Q: What does r²SCAN give for Sc$_{3}$Zn$_{8}$Al (R3m)?
A: The density of states within about 0.4 eV of the Fermi level is 0.598 states/eV per atom.

Task: estimate the HSEsol result for the point defect Ag$_{Zr}$[0] in ScZrIrAg (F$\bar{4}$3m) (supercell size: 32 atoms).
Answer: density of states within about 0.4 eV of the Fermi level 0.535 states/eV per atom

Task: estimate the r²SCAN result for V substituting for Cr in CrCuAl2 (P4/mmm) (1 in 8) (remark: doubtful: it relaxed to a cell whose proportions differ from the given one's by over 8%).
Answer: density of states within about 0.4 eV of the Fermi level 0.456 states/eV per atom, spin polarisation near the Fermi level 14.08 %, net spin moment of the cell 19.94 μB and largest spin moment on one atom 2.851 μB

Q: What does MS-PBEl give for the point defect Ni$_{Co}$ in Ru$_{2}$CoCu$_{2}$Al$_{5}$ (P4mm) (1-in-4 replacement) (remark: doubtful)?
A: The density of states within about 0.4 eV of the Fermi level is 0.359 states/eV per atom and the net spin moment of the cell is 1.632 μB.

Q: What does GGA-PBEsol give for the point defect V$_{Au}$[0] (9-fold site) in SrAu$_{6}$Ga$_{2}$ (C2/m) (supercell size: 36 atoms)?
A: The density of states within about 0.4 eV of the Fermi level is 0.340 states/eV per atom.

Task: estimate the r²SCAN+SOC result for the point defect Ta$_{Sc}$ (14-fold site) in Sc$_{4}$PtPd$_{2}$Zn (R$\bar{3}$m) (1-in-16 replacement).
Answer: density of states within about 0.4 eV of the Fermi level 0.674 states/eV per atom

Task: estimate the SCAN+rVV10 result for the point defect Ag$_{Nb}$ in beta-diniobium carbide (1-in-18 replacement).
Answer: density of states within about 0.4 eV of the Fermi level 0.452 states/eV per atom

Task: estimate the r²SCAN result for the point defect V$_{Rh}$[0] in La$_{3}$Rh$_{2}$In$_{3}$ (P$\bar{1}$) (supercell size: 32 atoms).
Answer: density of states within about 0.4 eV of the Fermi level 0.576 states/eV per atom

Task: estimate the BEEF-vdW result for the point defect Ir$_{Pt}$ in TiTaPtAl$_{3}$ (Amm2) (1-in-6 replacement).
Answer: density of states within about 0.4 eV of the Fermi level 0.519 states/eV per atom

Task: estimate the SG4 result for Pt substituting for Nb in C15 NbCr2 (Fd-3m) (1 in 8).
Answer: density of states within about 0.4 eV of the Fermi level 1.072 states/eV per atom

Task: estimate the GGA-PBEsol result for WTi$_{2}$Si$_{2}$C$_{5}$ (R3m).
Answer: density of states within about 0.4 eV of the Fermi level 0.277 states/eV per atom

Task: estimate the HSEsol+SOC result for IrRhSn (Pnma).
Answer: density of states within about 0.4 eV of the Fermi level 0.433 states/eV per atom

Task: estimate the GGA-PBEsol result for the point defect P$_{N}$ (site 4 of 4) in VW$_{4}$CN$_{4}$ (P3m1) (1-in-16 replacement).
Answer: density of states within about 0.4 eV of the Fermi level 0.369 states/eV per atom

Task: estimate the HSE06 result for Pb substituting for Si in TcSi (P213) (1 in 16).
Answer: density of states within about 0.4 eV of the Fermi level 0.481 states/eV per atom

Task: estimate the GGA-PBEsol result for Rh substituting for Cu in Cu (Fm-3m) (1 in 27) (remark: doubtful).
Answer: density of states within about 0.4 eV of the Fermi level 0.299 states/eV per atom

Task: estimate the HSE06 result for Fe2Co3Ir7 (Cmmm).
Answer: density of states within about 0.4 eV of the Fermi level 0.539 states/eV per atom, spin polarisation near the Fermi level 12.32 %, largest spin moment on one atom 3.581 μB and energy of mixing from Fe5Ir7 and Co5Ir7 in the Cmmm structure -51.99 meV/atom

Task: estimate the r²SCAN+SOC result for the point defect Ir$_{Pt}$ in LaPtAl (Pnma) (1-in-8 replacement).
Answer: density of states within about 0.4 eV of the Fermi level 0.453 states/eV per atom

Q: What does GGA-PBEsol give for the point defect As$_{Ge}$ in SrCo$_{3}$Ge$_{2}$ (P6/mmm) (1-in-12 replacement)?
A: The density of states within about 0.4 eV of the Fermi level is 0.914 states/eV per atom.

Q: What does HSE12 give for the point defect Co$_{Pt}$ in Nb$_{2}$PtSi$_{2}$ (C2/m) (1-in-6 replacement)?
A: The density of states within about 0.4 eV of the Fermi level is 0.252 states/eV per atom.

Q: What does GGA-PBEsol give for Ag substituting for Pt (site 1 of 5) in WPt14Pd (P4/mmm) (1 in 28)?
A: The density of states within about 0.4 eV of the Fermi level is 1.155 states/eV per atom.

Task: estimate the LDA result for UScS$_{3}$ (Cmcm).
Answer: density of states within about 0.4 eV of the Fermi level 1.426 states/eV per atom, spin polarisation near the Fermi level 79.56 % and largest spin moment on one atom 1.980 μB

Q: What does r²SCAN give for Mo5WGe6Si6 (Amm2)?
A: The density of states within about 0.4 eV of the Fermi level is 0.139 states/eV per atom and the energy of mixing from WGeSi and MoGeSi in the Fmm2 structure is -0.918 meV/atom.

Task: estimate the optB88-vdW result for TiNb2Si3Ge3 (C2).
Answer: density of states within about 0.4 eV of the Fermi level 0.309 states/eV per atom

Q: What does HSEsol give for the point defect Pt$_{Ag}$ (site 6 of 6) in Ag$_{2}$Cu (P3m1) (1-in-24 replacement)?
A: The density of states within about 0.4 eV of the Fermi level is 0.220 states/eV per atom.